Ti₄AuAsC₂ in P-6m2 by MS1 -> average volume per atom 13 A^3/atom
Sc₂Zn₅Ga in Amm2 by DFT (r2SCAN) -> formation enthalpy -0.4 eV/atom
chalcopyrite CuGaSe2 in I-42d, +3.6% shear strain between [110] and [001] by DFT (r2SCAN) -> calculated minimum direct energy gap 0.520 eV [expt.: unstrained CuGaSe2 (I-42d): band gap = 1.68 eV (bulk)]
Cu2MnSnS4 in Aem2 by PBEsol+DMFT -> maximum PM-phase persistent d-shell moment 4.404 μB, maximum short-time (τ = 0) d-shell moment 4.456 μB
C₆H₇NTe₃ in P2₁/m by HISS -> electron band mass 1.26 m_0
Cu₂HgGeTe₄ in Ama2 by hybrid DFT (HSE06) (remark: doubtful: it includes the strain energy of another functional's geometry) -> formation enthalpy -0.1 eV/atom
rocksaline MgMoN₂, +0.5% uniaxial strain along [11-20] by DFT (r2SCAN) -> calculated electronic band gap 0.8 eV
In2Hf3N4 in P-3m1 by r2SCAN+SOC -> calculated electronic band gap 0.0 eV
Ba₂InO₃Br in P4/nmm by DFT (r2SCAN) -> orientationally averaged effective hole mass (harmonic average) 0.891 m_0, VRH shear modulus G 32.85 GPa, polycrystalline Young's modulus (Hill) 82.67 GPa, single-crystal elastic constant C11 119.5 GPa, single-crystal elastic constant C12 66.55 GPa
AuPS2 in Pm by HSE06+D3(BJ) -> calculated minimum direct energy gap 1.688 eV
Mg₃HgAu₂ in P4/mmm by DFT (LDA) -> DOS near EF (about ±0.2 eV) 0.285 states/eV per atom
Y₂LaScS₆ in C2/m by DFT (PBEsol) -> formation enthalpy -2.1 eV/atom